Simulation summary

At the SG4 level, the point defect V_Ni× in Al4 Cu1 Ni3 (space group #229) (calculated in a cell of 32 atoms) shows a density of states within about 0.4 eV of the Fermi energy of 0.351 states/eV per atom.